Calculated properties

At the DFT (LDA) level, alpha-cristobalite GeO2 [P41212] (-1.6% biaxial strain in the (001) plane) shows an energy difference ΔE with respect to the unstrained lattice of 0.642 meV atom⁻¹ and an average in-plane stress (σxx + σyy)/2 (tensile > 0) of -0.451 GPa.

According to MACE-MPA-0 (machine-learned potential), CdMnSSe [No. 160] (remark: not the ground state) has an E_form of -0.47 eV atom⁻¹.

According to BLYP, Fe4Pd [No. 166] has a total magnetic moment per atom of 2.24 Bohr magnetons per atom.

According to WC, indium monoselenide (InSe) [No. 58] (started as P21/c) (remark: doubtful: it includes the strain energy of another functional's geometry) has an E_form of -0.47 eV atom⁻¹. In experiments on InSe (phase not stated), the formation enthalpy is -28 kcal/mol, or -0.607 eV/atom (298 K).

At the PBE+D3(BJ) level, MgZnO2 [Cm] (-3% biaxial strain in the (001) plane) shows an average electron effective mass of 0.26 m_0.

According to LDA+U+SOC, half-Heusler titanium cobalt antimonide [No. 216] has a volume per atom of 15.7 Å³/atom.

At the DFT-r2SCAN level, FeB2N3 [No. 155] (spins alternating (10-10) planes) shows a total magnetic moment per atom of 0.00 Bohr magnetons per atom.

At the DFT-PBE level, Ba2AlTaO6 [P4/mmm] shows a theoretical density of 7.303 g/cm^3, an average nearest-neighbor distance of 2.148 Å, a length of lattice vector a of 4.033 Å, a lattice constant c of 8.089 Å and a mean Ba-site bond distance (CN = 12) of 2.860 Å.

According to SevenNet-l3i5 (machine-learned potential), InScAl2N4 [No. 156] (+1% biaxial strain in the (10-10) plane) has an energy difference ΔE with respect to the unstrained lattice of 2.141 meV atom⁻¹ and an average in-plane stress (σxx + σyy)/2 (tensile > 0) of 2.639 GPa.

At the MACE-MPA-0 (machine-learned potential) level, LaYTa2O8 [P2] (+2% biaxial strain in the (010) plane) shows a volume per atom of 13.6 Å³/atom.

At the SCAN level, CoMnSb [No. 119] (remark: not the ground state) shows a total magnetic moment per atom of 0.00 Bohr magnetons per atom. In experiments on CoMnSb (Fm-3m superstructure of C1b), the saturation moment per atom is 1.27 μB (stoichiometric bulk sample).

At the PBE+U level, CsK2Co2F9 [No. 194] shows a length of lattice vector a of 6.172 Å and a lattice constant c of 14.38 Å.

According to optB88-vdW, a free-standing 2D crystal of ZrSSe (+2% biaxial strain in its plane) has a direction-averaged hole mass mh (harmonic mean) of 0.223 m_0, an energy difference ΔE with respect to the unstrained lattice of 8.153 meV atom⁻¹ and an avg. in-plane σ2D (tension > 0) of 1.595 N/m.

According to DFT-PBEsol, K2AgBr3 [No. 164] has an εs of 7.3.

According to r2SCAN+D4, Cs2Tl2Br3Cl3 [No. 42] (remark: doubtful: it includes the strain energy of another functional's geometry) has an E_form of -1.51 eV atom⁻¹.

At the B3LYP level, alpha-VSO5 [No. 85] (spins alternating (100) planes) shows a total magnetic moment per atom of 0.00 Bohr magnetons per atom.